Computed values

| formula | space group | case | method | remark | result |
|---|---|---|---|---|---|
| (111) facet of MgO, hydroxylated to 13.1 bridging OH per nm² | - | F atom (bonded to 3 Mg of the surface; accepting an H bond from O) of reacted CF2 (split into CHFO (with OH from the slab, with no bond to the surface) and F (on Mg)), at a coverage of 1.09/nm² | PBEsol ΔSCF on r2SCAN+rVV10 geometries | not checked against measurements; other products may be lower | F 1s binding energy minus that of F bonded to C in gaseous CF₂ -6.83 eV |
| hydroxylated (1̄11) surface of monoclinic HfO₂ with 2.3 terminal and 2.3 bridging OH groups per nm² | - | surface Hf atom (bonded to 6 O, and to F of the adsorbate; 1.8 Å below the adsorbate-free surface's top heavy atom) beside intact adsorbed SF4, at a coverage of 0.76/nm² | r2SCAN+rVV10 | partly dissociated, with a bond stretched by over 18%; at best metastable, as a reacted form is lower | minimum Hf–O bond length 2.10 Å; largest bonded Hf–O distance 2.26 Å; Hf–F bond length to the adsorbate 2.09 Å |
| the first transition state in the aqueous cleavage of the Si-C bond of Si(OH)3-CH2SiH3 (a cluster model of SiC or SiCO) by water | - | 6 further explicit waters, in pure water, associative path; at this point: Si-O forms | B3LYP-D4/C-PCM | - | internuclear distance of the scissile Si–C bond to the leaving group 1.857 Å; magnitude of the imaginary vibrational frequency 103 cm⁻¹; Si-O distance (forming bond) 2.379 Å; bond angle between the attacking and departing groups 83 ° |
| the gas-phase oxidative addition PtCl2(CO)2 + GeH4 → PtH(GeH3)Cl2(CO)2 | - | - | transition-state theory with Eckart tunneling on PW6B95-D3(BJ)//ωB97X-D3(BJ) | the same calculation in ωB97M-V missed its lab check on rates; may be far slower at low pressure | log₁₀ of the rate coefficient in cm³ molecule⁻¹ s⁻¹ at 100 °C in the high-pressure limit -25.3; log₁₀ of the rate coefficient in cm³ molecule⁻¹ s⁻¹ at 200 °C in the high-pressure limit -22.6; log₁₀ of the rate coefficient in cm³ molecule⁻¹ s⁻¹ at 300 °C in the high-pressure limit -20.9; log₁₀ of the rate coefficient in cm³ molecule⁻¹ s⁻¹ at 400 °C in the high-pressure limit -19.7 |
| As on Ga's site with added H near the interface of Al2O3 on cation-terminated In0.5Ga0.5As(001) | - | 3.1 Å deep in In₀.₅Ga₀.₅As, from interface 1 at its cation-terminated top (001) face bordering Al₂O₃ | r²SCAN | one site in one model; the passivant doesn't stay bonded at the defect; this method missed its lab check | equilibrium As-H bond length, charge state +1 1.524 Å; As-H stretch harmonic vibrational frequency in the +1 charge state 1958 cm⁻¹; anharmonic ν̃(As–H) stretch, charge state +1 1824 cm⁻¹; harmonic ω(As-D) at charge state +1 1394 cm⁻¹; anharmonic fundamental As–²H stretch wavenumber, charge state +1 1324 cm⁻¹ |
| amorphous In-Ga oxide (In:Ga = 1:5) | - | Ga atom (neighbours O at 1.86, 1.87, 1.93, 1.95 and 2.17 Å; nearest metal Ga at 2.86 Å; 4.17 Å from the defect) at an O vacancy with one H 2.1 Å away (charge 0; as H on metal; the missing O was bonded to 3 Ga; the metals nearest to the vacant site are Ga at 1.7 Å, Ga at 2.2 Å, Ga at 2.4 Å, Ga at 3.2 Å and Ga at 3.4 Å) | LAK on r2SCAN geometries | a learned potential made the glass; this form is never the stable one in HSE06 | l = 0 component of the spin population in the atom's PAW augmentation sphere 0.002 electrons; np↑ − np↓ within the atomic PAW sphere 0.001 electrons; on-site d spin population (PAW sphere) 0.001 electrons |
| InP (indium(III) phosphide) | - | Pt interstitial defect, neutral charge state | GGA-PBEsol | from a small supercell, whose images affect the defect strongly; rough, as an atom is too loosely held to be harmonic | harmonic platinum–phosphorus stretch constant for the 2 closest phosphorus atoms 3.8 eV/Å²; Pt–P stretching force constant for the 3rd nearest P atom 1.6 eV/Å²; radial force constant of the shortest Pt–In pair 5.4 eV/Å²; Pt–In stretching force constant for the 2nd to 3rd nearest In atoms 3.7 eV/Å² |
| intermediate in the aqueous cleavage of the Si-Si bond of SiF3-SiH2PH2 (a cluster model of phosphorus-doped silicon) by HF | - | 3 further explicit waters, etchant at 1 mol/L, associative path; at this point: adduct | B3LYP-D4/C-PCM | - | length of the Si–Si bond to the leaving group 2.366 Å; new Si–O bond length 2.025 Å; ∠(new bond, bond to LG) 178 ° |
| aqueous-phase oxidation of Cd(OH)(H₂O)₂-SeH (a model cluster for CdSe) with Br₂ at the Cd-Se bond | - | multistep oxidation in 1 M etchant with 3 extra explicit solvent waters | r2SCAN-D4/SMD//B3LYP-D4 | this method missed its lab check; the vibrations don't confirm a saddle; includes the metal's uptake of water; the metal may hold too few waters | Gibbs free energy at 25 °C of the fifth transition structure (breaking Cd–Se bond) referenced to the infinitely separated reactants -113.5 kJ/mol |
| reaction Cu(hfac)(cod)* → Cu(cyclo[CCH2CH2CHCHCH2CH2CH])(hfac)* + H* on Al-terminated θ-CuAl2(001) precovered with 1.6 hfac per nm² | - | 1.83 nm² cell, cod: 1,5-cyclooctadiene, hfac: hexafluoroacetylacetonate | RPBE//rev-vdW-DF2 | the barrier may be far too high, as the path may not begin at the reactant's lowest pose; the surface itself rearranges; the layer rearranges into a higher form than its reference, and a lower one may exist; it binds differently on the clean surface | TS energy shift, covered minus clean surface, gas-referenced 1.87 eV |
| In₂O₃ in the amorphous phase | - | O atom (bonded to 4 In; 3.29 Å from the defect) at an O vacancy holding one H (charge +1; as H on metal; the missing O was bonded to 4 In; nearest metals In at 2.2 Å, In at 2.3 Å, In at 2.3 Å, In at 2.6 Å and In at 3.9 Å) | LAK on r2SCAN geometries | such values missed their lab check; a learned potential made the glass | NQCC C_Q for ¹⁷O 2.16 MHz |
| the reaction Si3H8* → SiH3SiH2SiH2* + H* on Co/Si-terminated CoSi(100) precovered with 1.9 (Cp) per nm² | - | 1.56 nm² cell | optB88-vdW//rev-vdW-DF2 | not checked against measurements; an adsorbate has partly split; an adsorbed state may be short-lived; it may split as it lands | energy of reaction with all species adsorbed separately -0.32 eV |
| (V_O + H) near the interface of polar-oriented GaN with overlying SiO₂ | - | interface 1, GaN (0001) (Ga face)/amorphous SiO₂, d = 2.5 Å into the SiO₂ | r²SCAN | one site in one model; the passivant doesn't stay bonded at the defect; not checked against measurements | Eb (>0 bound) vs. interstitial H at 3.9 Å in a-SiO₂, EF at mid-gap of GaN -0.28 eV; binding energy of H relative to an interstitial H 3.9 Å into the amorphous SiO₂, EF at the conduction-band minimum of GaN (positive = bound) 0.44 eV |
| amorphous In-Ga-Zn oxide (In:Ga:Zn = 1:1:4) | - | Zn atom (bonded to 4 O; 2.90 Å from the defect) at an O vacancy with one H 2.9 Å away (charge -1; as H on metal; the missing O was bonded to 4 Zn; the metals nearest to the vacant site are Zn at 1.1 Å, Zn at 1.6 Å, Zn at 2.2 Å, Zn at 3.2 Å and Zn at 3.3 Å) | r²SCAN | such values missed their lab check; a learned potential made the glass; metals trap two of the electrons, and in HSE06 such forms are almost never as stable as charge +1; includes a lasting rearrangement of the glass | ⁶⁷Zn quadrupolar coupling constant C_Q 19.7 MHz; quadrupole asymmetry parameter η 0.23 |
| PtSSe (S-Pt-Se upward) on PtSe₂, AbC CaB stacked heterobilayer | - | stacking notation starts at the bottom, capitals mark anions, common in-plane lattice imposed on the layers | optB86b-vdW | not checked against measurements | dipole potential step (upper vacuum relative to lower vacuum) 576.7 mV |
| amorphous InZnO_x (In/Zn = 1/2) | - | O atom (of a hydroxyl; neighbours In at 2.22 Å (which has 6 O), In at 2.26 Å (6 O), Zn at 2.29 Å (5 O); H at 0.973 Å; 0.97 Å from the defect) at interstitial H (charge +1; as a hydroxyl; nearest metals Zn at 2.3 Å, Zn at 2.5 Å, In at 2.7 Å, In at 2.7 Å and In at 2.7 Å) | LAK ΔSCF on r2SCAN geometries | a learned potential made the glass; without the cell's charged background, about 0.2 eV higher per unit of positive charge | core-electron binding energy shift ΔCEBE of O 1s from the O mean in the defect-free film 1.57 eV |
| amorphous In-Ga-Zn-O (In:Ga:Zn = 4:1:1) | - | In atom (bonded to 5 O; 3.00 Å from the defect) at an O vacancy with one H 3.7 Å away (charge -1; as H on metal; the missing O was bonded to 4 In; the metals nearest to the vacant site are Ga at 1.7 Å, In at 1.7 Å, In at 1.8 Å, In at 3.2 Å and Zn at 3.6 Å) | HSE06 on r2SCAN geometries | such values missed their lab check, which had only other elements; a learned potential made the glass; it may ionize in a larger cell; metals trap two of the electrons, and in HSE06 such forms are almost never as stable as charge +1; the sign means little, as η is near 1 | indium-115 quadrupolar coupling C_Q -406 MHz |
| surface reaction MoO₂F₂_ads → MoOF₂_ads + O_ads on Mo(110) with 14.3 × 10¹⁴ cm⁻² of preadsorbed Zn | - | cell cross-section 1.12 nm^2 | rev-vdW-DF2 | the barrier may be too high, as the path starts above the reactants' lowest state | Mo-O separation at the saddle point for the dissociating bond 3.13 Å; absolute value of the transition-state imaginary frequency, frozen slab 36 cm⁻¹; net charge on the adsorbate at the saddle point (Bader partitioning) -1.38 e; ΔZPE‡ (forward) -0.03 eV |
| hexagonal La2O3 | P-3m1 | Hf on La's site next to a vacancy of La, charge -1, spin 1/2, about C1 symmetry, nucleus: La with 7 O at 2.32 to 2.89 Å, 2.65 Å from the atom with the most spin | PBEsol on HSE06 geometries | this charge is never the stable one; not fully relaxed | net spin within the atom's Voronoi cell -0.002 electrons |
| interstitial-type O defect near the boundary of non-crystalline HfO₂ on non-crystalline In₂O₃ | - | depth of 6.9 Å in amorphous In₂O₃ from interface 1, 2 O neighbor(s) in charge state +2, 4 In neighbor(s) in charge state -2, EF = E_VBM of a-In₂O₃, referenced to molecular O₂ | HISS | one site in one model; not checked against measurements | formation energy of the defect with charge q = 0 0.49 eV |
| HfZrO₄ (HZO) | Pc | substitutional Al impurity at the Zr site next to a substitutional Ta impurity at the Hf site, polar orthorhombic phase, Hf and Zr in alternate (001) planes, charge 0, atom: Ta with 7 O at 1.93 to 2.25 Å, part of the defect | r²SCAN | - | QTAIM atomic charge of Ta in the ground state 2.94 e |
| O at an interstitial site in amorphous In-Ga-Zn oxide (In:Ga:Zn = 3:2:1 at. ratio) | - | charge 0, as a peroxide ion, with O bonded to In at 2.28 Å, In at 2.43 Å, In at 2.49 Å, and O bonded to In at 2.14 Å, In at 2.20 Å, In at 2.43 Å | r²SCAN | a learned potential made the glass | d_O–O 1.491 Å; maximum harmonic wavenumber ν̃_max of the defect atoms, host held fixed 826 cm⁻¹; mean QTAIM charge of those O atoms -0.72 e |
| β-Si₃N₄(0001) surface with 6.0 OH and 6.0 NH groups per nm² | - | F atom (bonded to Mo; one of 5 alike) of intact adsorbed MoF6, at a coverage of 0.67/nm² | r2SCAN on r2SCAN+rVV10 geometries | the surface is metastable, as it has a lower form; a bond of the surface opens | atoms-in-molecules (AIM) charge on F in the ground state -0.57 e; highest minus lowest initial-state F 1s core-level shift (CLS) among like atoms 0.61 eV |
| amorphous GaZnO_x (Ga/Zn = 5/1) | - | Ga atom (bonded to 4 O; 3.23 Å from the defect) at an O vacancy holding one H (charge -1; as H on metal; the missing O was bonded to 2 Ga and 1 Zn; nearest metals Ga at 1.4 Å, Ga at 1.8 Å, Zn at 2.8 Å, Ga at 3.2 Å and Ga at 3.3 Å) | LAK on r2SCAN geometries | such values missed their lab check; a learned potential made the glass; metals trap two of the electrons | ⁷¹Ga quadrupole coupling C_Q (eQV_zz/h) 7.9 MHz |